First-principles data

Si–Si bond cleavage by water in the Si cluster model Si(OH)3-SiH3 in the aqueous phase, 2 additional explicit water molecules, pure water, associative mechanism | ωB97M-V/SMD//B3LYP-D4 (remark: this method missed its lab check) | reactant-complex free energy at 25 °C, referenced to the free reactants 15.3 kJ/mol | ΔG of the first intermediate (adduct) vs. separated reactants at 25 °C 95.9 kJ/mol | relative Gibbs energy of the adduct INT2 (25 °C, separated reactants as zero) 67.9 kJ/mol | Gibbs energy of the third transition state relative to the separated reactants (Si-Si breaks, 25 °C) 94.7 kJ/mol | Gibbs free energy of the product complex relative to the separated reactants at 25 °C -102.8 kJ/mol